Calculations on AlB4P5 (space group #160) with AM05 yield an electronic density of states near the Fermi level (within about 0.2 eV) of 0.090 states/eV per atom.